monoclinic Y2Ag3BiS6 (space group C2/m) / r2SCAN shifted to the HSE06 gap+SOC / refractive index n at 8° from [100] (λ = 589 nm) 3.57 / index of refraction at 589 nm almost perpendicular to the ab-plane 4.02 / refractive index along the b axis at 589 nm 4.18
triclinic Ag3ClF3 (space group P-1) / r2SCAN shifted to the HSE06 gap / refractive index at 589 nm for light polarized at 35° to b 1.44 / n at 589 nm along the indicatrix axis 15° from the crystallographic c axis 1.70 / refractive index n at 42° from [100] (λ = 589 nm) 1.72
CsMnSbCl6 (space group P312) / r2SCAN+U+rVV10 shifted to the HSE06 gap / real part of the refractive index at 589 nm with the electric field perpendicular to c 1.90 / refractive index for 589 nm light polarised parallel to the c-axis 1.86
tetragonal AgPbFeF6 (space group P42nm) / r2SCAN+U shifted to the HSE06 gap / real part of the refractive index at 589 nm with the electric field perpendicular to c 1.69 / refractive index for 589 nm light polarised parallel to the c-axis 1.73